DFT results

Task: estimate the transition-state theory on HSE06-D3(BJ)//r2SCAN+rVV10 result for (dimethylamino)trimethylsilane adsorbed on amorphous SiO2 surface with 4.1 F atoms per nm² (1.45 nm² surface unit cell) (remark: not checked against measurements; one patch of a glass that a learned potential made; the slab has a lower form).
Answer: activation energy for molecular desorption from the Arrhenius equation at 250 °C 0.64 eV, 150 °C rate constant for desorption as the intact molecule, as log10(k/s⁻¹) 10.3, 250 °C rate constant for desorption as the intact molecule, as log10(k/s⁻¹) 11.8 and 350 °C rate constant for desorption as the intact molecule, as log10(k/s⁻¹) 12.7

Task: estimate the transition-state theory on r2SCAN+rVV10 result for MoOCl4 adsorbed on a full inhibitor layer of acetic acid (bound by AcOH → C2H3O2* + ½ H2; 7.4 per nm²) on pristine W(110) (1.48 nm² surface unit cell) (remark: not checked against measurements; each molecule is taken to wait as the bound ion; the adsorbed precursor is ionized, so this holds only at about one per cell; with estimated vibrations).
Answer: activation energy for molecular desorption from the Arrhenius equation at 400 °C 2.11 eV, log10 of the desorption prefactor of the molecularly adsorbed species in s⁻¹ at 400 °C 16.6, 250 °C rate constant for desorption as the intact molecule, as log10(k/s⁻¹) -3.8, 400 °C rate constant for desorption as the intact molecule, as log10(k/s⁻¹) 0.8 and 550 °C rate constant for desorption as the intact molecule, as log10(k/s⁻¹) 3.6

Q: What does transition-state theory on HSE06-D3(BJ)//r2SCAN+rVV10 give for bis(ethylcyclopentadienyl)ruthenium adsorbed on a full inhibitor layer of butanal (bound by butanal → C4H8O*; 0.9 per nm²) on amorphous Si3N4 surface with 4.3 NH2 nm⁻² and 4.3 NH nm⁻² (1.16 nm² surface unit cell) (remark: not checked against measurements; one patch of a glass that a learned potential made; the slab has a lower form; with estimated vibrations)?
A: The activation energy for molecular desorption from the Arrhenius equation at 250 °C is 1.07 eV, the 150 °C rate constant for desorption as the intact molecule, as log10(k/s⁻¹) is 5.5, the 250 °C rate constant for desorption as the intact molecule, as log10(k/s⁻¹) is 7.9 and the 350 °C rate constant for desorption as the intact molecule, as log10(k/s⁻¹) is 9.6.